Compound	Symmetry	System	Theory	Result
Co₂Pd₂Ni₃	#12	-	r2SCAN	density of states within about 0.2 eV of the Fermi level 0.818 states/eV per atom; spin polarisation near the Fermi level -71.34 %; largest spin moment on one atom 2.150 μB
BaBi₂Sc₂O₇	#155	-	LAK	calculated smallest direct gap 4.144 eV
Mg₄SSe₃	#38	under biaxial strain of +2.4% in the (001) plane	r2SCAN	volume 25.5 Å³ per atom
LiSbS2	Pnma	at 3 GPa	GW (G0W0 from PBEsol)	calculated smallest direct gap 2.541 eV; median energy of the optical transitions 5.145 eV
Hf₂NbSe₂Te₄	#156	under biaxial strain of +4.5% in the (0001) plane	revTPSS	density of states within about 0.2 eV of the Fermi level 0.442 states/eV per atom
TiMnTe4	C2/m	at 2 GPa	MS1	density of states within about 0.2 eV of the Fermi level 0.382 states/eV per atom; spin polarisation near the Fermi level 54.89 %; largest spin moment on one atom 3.528 μB
Hg₄S₃Se	#156	-	Stillinger-Weber (force field)	elastic constant C44 20.44 GPa; Poisson's ratio (Hill average) 0.341; longitudinal speed of sound in a polycrystal 3.461 km/s; transverse speed of sound in a polycrystal 1.699 km/s; elastic Debye temperature 192.2 K
SnGe₇SeTe₇	#8	-	HSE06	calculated band gap 0.46 eV